Task: estimate the DFT (r2SCAN) result for ordered Zr$_{2.5}$Ti$_{0.5}$Sn in Pm.
Answer: mass per unit volume 7.080 g cm⁻³, average distance from each atom to its closest neighbor 2.993 angstrom, lattice parameter a 5.682 angstrom, cell parameter along the b axis 5.064 angstrom, lattice parameter c 6.043 angstrom and lattice parameter β (conventional cell) 90.28 deg

Task: estimate the DFT (PBEsol) result for GdCuCd intermetallic in P-62m.
Answer: lattice parameter a 7.375 angstrom, lattice parameter c 3.900 angstrom, mass per unit volume 9.037 g cm⁻³, average distance from each atom to its closest neighbor 2.803 angstrom and shortest interatomic distance 2.679 angstrom

Task: estimate the DFT (PBEsol) result for a (1 0 0)-oriented surface of α-LiNbWO$_6$ (4.7 Å film).
Answer: IP 7.75 eV

Task: estimate the DFT (PBEsol) result for the (110) surface of ScRuNiZn in F-43m (8.6 Å film).
Answer: E$_{surf}$ 1.70 J/m^2